Simulation summary

[DFT-r2SCAN] Rb2LiTcO4 (space group I-4) (remark: doubtful): direction-averaged optical dielectric constant = 3.849, directionally averaged long-wavelength refractive index = 1.962
[PET-OMAD-S (machine-learned potential)] Zr4C3P (space group Pm-3m): bulk modulus B0 = 207 GPa